Computed values

rhombohedral ordered Ba$_{0.5}$Sr$_{0.5}$Se$_{0.5}$Te$_{0.5}$ (space group #160); WC; lowest optical phonon frequency at Γ (imaginary shown as negative) 83.70 1/cm
CdZn4SSe4 (space group I-4m2); r²SCAN; lowest optical phonon frequency at Γ (imaginary shown as negative) 41.25 1/cm
Li2CdSnTe2Se2 (space group Fmm2); HSE06; E$_{f}$ -0.78 eV/atom
In2AlSbAs2 (space group P3m1); r²SCAN (remark: without LO-TO splitting); highest optical phonon frequency at Γ 348 1/cm
GaInN2 (space group Pmn21); GGA-PBEsol; E$_{f}$ -0.28 eV/atom
BaAu2 (space group P6/mmm), on the lattice of BaCu2; GGA-PBEsol (remark: without LO-TO splitting); highest optical phonon frequency at Γ 224 1/cm
beta-KrF2 (space group P42/mnm), at 2 GPa; r²SCAN+rVV10; dilatation ΔV/V -8.190 %
cubic LuNi$_{4}$Ga (space group #216); PET-OMat-S (machine-learned potential); lowest optical phonon frequency at Γ (imaginary shown as negative) 84.43 1/cm